| crystal | space group | theory | result |
|---|---|---|---|
| Hf4TiRh5 | P4/mmm | r²SCAN | ħω_p (intraband, unscreened) 5.46 eV; lowest principal unscreened plasma frequency 3.92 eV; lowest bulk plasmon energy 12.19 eV; plasmonic FOM (−Re ε/Im ε) at 633 nm 0.28; percentage of solar radiation absorbed by an opaque slab 39 %; visible light transmittance of a 10 nm film 47 % |
| Zr2Ti5Co2Pd | P4/mbm, no. 127 | r²SCAN | ħω_p (intraband, unscreened) 2.71 eV; lowest principal unscreened plasma frequency 1.91 eV; lowest bulk plasmon energy 15.02 eV; percentage of solar radiation absorbed by an opaque slab 40 %; visible light transmittance of a 10 nm film 20 %; hyperbolic bandwidth 0.00 eV |
| CaLa2Au | Cmcm, no. 63 | r²SCAN | ħω_p (intraband, unscreened) 2.36 eV; lowest principal unscreened plasma frequency 1.77 eV; lowest bulk plasmon energy 10.96 eV; plasmonic FOM (−Re ε/Im ε) at 633 nm 0.56; percentage of solar radiation absorbed by an opaque slab 38 %; visible light transmittance of a 10 nm film 33 % |
| Sr2Ni3PtGe4 | P-4m2 | r²SCAN | ħω_p (intraband, unscreened) 4.59 eV; lowest principal unscreened plasma frequency 3.13 eV; lowest bulk plasmon energy 14.87 eV; plasmonic FOM (−Re ε/Im ε) at 633 nm 0.65; percentage of solar radiation absorbed by an opaque slab 37 %; visible light transmittance of a 10 nm film 42 % |
| Ti6CO3N2 | C2/m, no. 12 | r²SCAN | ħω_p (intraband, unscreened) 5.90 eV; lowest principal unscreened plasma frequency 2.85 eV; lowest bulk plasmon energy 12.61 eV; plasmonic FOM (−Re ε/Im ε) at 633 nm 0.35; percentage of solar radiation absorbed by an opaque slab 32 %; visible light transmittance of a 10 nm film 29 % |
| NbV4N2 | C2/m, no. 12 | r²SCAN | ħω_p (intraband, unscreened) 4.20 eV; lowest principal unscreened plasma frequency 3.49 eV; lowest bulk plasmon energy 17.94 eV; percentage of solar radiation absorbed by an opaque slab 38 %; visible light transmittance of a 10 nm film 17 %; hyperbolic bandwidth 0.00 eV |
| ZrIrGa4 | Cmcm, no. 63 | r²SCAN | ħω_p (intraband, unscreened) 3.88 eV; lowest principal unscreened plasma frequency 2.86 eV; lowest bulk plasmon energy 16.67 eV; percentage of solar radiation absorbed by an opaque slab 40 %; visible light transmittance of a 10 nm film 17 %; hyperbolic bandwidth 0.00 eV |
| ScRuIrIn | Pmmm, no. 47 | r²SCAN | ħω_p (intraband, unscreened) 5.01 eV; lowest principal unscreened plasma frequency 4.77 eV; lowest bulk plasmon energy 12.58 eV; percentage of solar radiation absorbed by an opaque slab 48 %; visible light transmittance of a 10 nm film 25 %; hyperbolic bandwidth 0.00 eV |
| Mg8ZnGa2 | C2/m, no. 12 | r²SCAN | ħω_p (intraband, unscreened) 5.50 eV; lowest principal unscreened plasma frequency 5.12 eV; lowest bulk plasmon energy 11.97 eV; plasmonic FOM (−Re ε/Im ε) at 633 nm 0.69; percentage of solar radiation absorbed by an opaque slab 24 %; visible light transmittance of a 10 nm film 12 % |
| Y2PtZn | Fm-3m | r²SCAN | ħω_p (intraband, unscreened) 4.13 eV; lowest bulk plasmon energy 12.09 eV; plasmonic FOM (−Re ε/Im ε) at 633 nm 0.52; percentage of solar radiation absorbed by an opaque slab 40 %; visible light transmittance of a 10 nm film 55 %; average interband ε₂ between 800 and 2500 nm 40 |
| Mg14ZnGa | Amm2, no. 38 | r²SCAN | ħω_p (intraband, unscreened) 5.78 eV; lowest principal unscreened plasma frequency 5.70 eV; lowest bulk plasmon energy 11.28 eV; plasmonic FOM (−Re ε/Im ε) at 633 nm 2.8; percentage of solar radiation absorbed by an opaque slab 12 %; visible light transmittance of a 10 nm film 20 % |
| SrGa2Al4 | Cmmm, no. 65 | r²SCAN | ħω_p (intraband, unscreened) 6.36 eV; lowest principal unscreened plasma frequency 5.29 eV; lowest bulk plasmon energy 13.64 eV; plasmonic FOM (−Re ε/Im ε) at 633 nm 0.22; percentage of solar radiation absorbed by an opaque slab 29 %; visible light transmittance of a 10 nm film 12 % |
| AgAu5Zn8 | I-4 | r²SCAN | ħω_p (intraband, unscreened) 5.63 eV; lowest principal unscreened plasma frequency 5.23 eV; lowest bulk plasmon energy 11.96 eV; plasmonic FOM (−Re ε/Im ε) at 633 nm 0.87; percentage of solar radiation absorbed by an opaque slab 22 %; visible light transmittance of a 10 nm film 17 % |
| La2ScIr3Ge4 | P-4m2, no. 115 | r²SCAN | ħω_p (intraband, unscreened) 4.12 eV; lowest principal unscreened plasma frequency 2.40 eV; lowest bulk plasmon energy 15.87 eV; plasmonic FOM (−Re ε/Im ε) at 633 nm 0.04; percentage of solar radiation absorbed by an opaque slab 45 %; visible light transmittance of a 10 nm film 33 % |
| Sr3IrGa | Pmmn | r²SCAN | ħω_p (intraband, unscreened) 3.01 eV; lowest principal unscreened plasma frequency 1.62 eV; lowest bulk plasmon energy 10.04 eV; plasmonic FOM (−Re ε/Im ε) at 633 nm 0.32; percentage of solar radiation absorbed by an opaque slab 48 %; visible light transmittance of a 10 nm film 45 % |
| VCoSb | F-43m | r²SCAN | ħω_p (intraband, unscreened) 1.87 eV; percentage of solar radiation absorbed by an opaque slab 53 %; visible light transmittance of a 10 nm film 22 %; average interband ε₂ between 800 and 2500 nm 13 |